Computed values

| Crystal | System | Method | Remark | Result |
|---|---|---|---|---|
| anti-CdI2-type tantalum hemicarbide | +2% biaxial strain in the (0001) plane | SevenNet-0 (machine-learned potential) | without LO-TO splitting | ω_max(Γ) 553 cm⁻¹ |
| cubic perovskite CaNiH3 | - | DFT-PBEsol | - | DOS near E_F (about ±0.2 eV) 0.172 states/eV per atom |